Simulation summary

r2SCAN+rVV10 gives the reaction Mo(cht)(CO)3 → C10H7MoO3* + H* (by C-H scission; Mo(cht)(CO)3 = tricarbonyl(cycloheptatriene)molybdenum) at a full inhibitor layer of butanethiol (bound by BuSH → C4H9S* + ½ H2; 6.1 per nm²) on clean W(110) surface (in-plane cell area 1.48 nm²) (remark: not checked against measurements; from a constrained structure, not a true saddle; its electronic state is in doubt; the inhibitors move aside, over an unknown barrier) an activation barrier relative to the adsorbed state of 7.17 eV. r2SCAN+rVV10 predicts that the reaction Ru(dmbd)(CO)2* + H2 → RuH(CO)2(dmbd·H)* on a-HfO2 (OH coverage 6.7 nm⁻²) after Ru(dmbd)(CO)3(g) → Ru(dmbd)(CO)2(ads) + CO(g) (in-plane cell area 1.19 nm²) (remark: not checked against measurements; one patch of a glass that a learned potential made; the precursor's own reaction is doubtful) has an activation barrier relative to the adsorbed state of 1.60 eV, a transition-state energy relative to the separated reactants of 1.47 eV and an adsorbed-product state energy with respect to the isolated reactants of -0.58 eV. r2SCAN+rVV10 predicts that the reaction O-[C3H9Si]* + Cu(hfac)2 → O-Cu(hfac)* + [C3H9Si]hfac (Cu(hfac)2 = bis(hexafluoroacetylacetonato)copper) at a full inhibitor layer of (dimethylamino)trimethylsilane (bound by SiMe3(NMe2) + H* → SiC3H9* + C2H7N; 0.7 per nm²) on SiOCH model surface of methylated a-SiO2 (2.8 Si-CH3/nm², 1.4 OH/nm²) (in-plane cell area 1.45 nm²) (remark: not checked against measurements; an unconfirmed saddle; crowded by its periodic images; one patch of a glass that a learned potential made; the slab may have a lower form) has an activation barrier relative to the adsorbed state of 1.97 eV. RPBE//r2SCAN+rVV10 predicts that the reaction HfCp(NMe2)3 → C11H22HfN3* + H* (by C-H scission, on the surface's metal atoms; HfCp(NMe2)3 = (cyclopentadienyl)tris(dimethylamido)hafnium) on (0001)-oriented Ru with a (2×2) superstructure of hcp-bound O (one O per four surface Ru atoms) (in-plane cell area 1.01 nm²) (remark: r2SCAN+rVV10 missed its lab check on barriers; crowded by its periodic images; the adsorbed molecule has a nearly broken bond) has an activation barrier relative to the adsorbed state of 0.29 eV.